compound & system & method & valence band maximum below the vacuum level [eV] \\
\hline
BaAl2S4 & (100) film, about 8 Å thick (on the ordered crystal's own axes), with O for the outermost S & HSE06 & 6.33 \\